At the DFT-PBEsol level, HfZrTiSiS8 in I-4 shows an orientationally averaged effective hole mass (harmonic average) of 0.619 m0.
According to HLE17, Lu2InGaC2O2 in P3m1, no. 156 has an orientationally averaged effective hole mass (harmonic average) of 0.640 m0.
According to r2SCAN+rVV10, C14H18Br2At2N2 in P-1, no. 2 (remark: doubtful) has an orientationally averaged effective hole mass (harmonic average) of 2.175 m0.
According to rev-vdW-DF2, SiH8 in I-4m2, no. 119 (P = 1 GPa) has an orientationally averaged effective hole mass (harmonic average) of 2.380 m0.